Formula, Symmetry, System, Theory, Remark, CQ(⁴⁷Ti) [MHz]
rutile O2Ti, #136, "Ga–H defect pair (Ga_Ti–H_i), charge -1, spin 1/2, about C1 symmetry, nucleus: Ti with 6 O at 1.86 to 2.05 Å, 2.88 Å from the atom with the most spin", r2SCAN on HSE06 geometries, not checked against measurements, 21.2